Q: What does r2SCAN give for a (10$\bar{3}$)-oriented surface of Li$_5$Al$_{10}$Nb$_3$V$_2$N$_{20}$ (space group P2$_1$)?
A: The specific surface energy is 1.72 J/m2.

Task: estimate the Meep, on r²SCAN result for CoPtSi (space group Pnma).
Answer: dense-line contrast of the mask 97.6 % and two-pitch best-focus delta of the mask 5.8 nm

Q: What does r²SCAN+U give for AlCrV$_2$O$_8$ (space group C2/m)?
A: The bulk modulus is 115 GPa.

Task: estimate the r²SCAN+U result for Bi$_3$Mn$_4$InO$_{14}$ (space group R32).
Answer: maximum on-site magnetic moment 2.69 μB, magnetization 0.00 T and ferromagnetic stabilization energy relative to the lowest competing magnetic order -7 meV per magnetic atom